First-principles data

crystal; system; functional; remark; result
process NH3 + Ge(OH)3(OSiH3) → SiH3(OH) + Ge(OH)3(NH2) in the aqueous phase; 1 M undissociated species in pure water, implicit solvent only; ωB97M-V/C-PCM//B3LYP-D4; checked against only a few measurements; reaction free energy at 25 °C 28.3 kJ/mol
corundum-type Ga2O3; Sb substituting for Ga (SbGa), direction-averaged, q = +2, n_def = 1e20 cm⁻³, carrier-phonon scattering not included; PBEsol (partly with r2SCAN force constants) + T-matrix and Boltzmann transport; "the same calculation in r2SCAN missed its lab check on dopants that give free carriers; the defect's scattering is probably a little low"; "lattice thermal conductivity κL at room temperature for a boundary mean free path of 20 nm 5.39 W/m-K; lattice thermal conductivity κL at room temperature for a boundary mean free path of 100 nm 8.22 W/m-K; lattice thermal conductivity κL at room temperature for a boundary mean free path of 1000 nm 12.0 W/m-K"
gaseous SbHCl2⁻; doublet, anion of: dichlorohydridoantimony; ωB97X-D3(BJ); -; zero-point energy 0.209 eV
bare Cu(111) against SiOCH (modelled by methylated amorphous SiO2 with 2.8 Si-CH3 and 1.4 OH per nm²); "initial uptake of bis(diethylamino)silane after the inhibitor (dimethylamino)trimethylsilane (100 Pa; a layer with a one-molecule gap in each cell wherever it stays, which leaves SiOCH with none), precursor pressure at the surface 10 Pa"; transition-state theory on r2SCAN+rVV10 (no better than guessing on published processes); "this method missed its lab check on sticking probabilities; first steps on ideal surfaces, not a film's selectivity; one patch of a glass that a learned potential made; the slab may have a lower form; this approach missed its lab check on selectivity; uptake on Cu(111) may be too high; uptake on SiOCH may be too high"; "log10(R_Cu(111)/R_SiOCH) for uptake at 150 °C 2.1; log10(R_Cu(111)/R_SiOCH) for uptake at 250 °C 3.2; log10(R_Cu(111)/R_SiOCH) for uptake at 350 °C 3.9"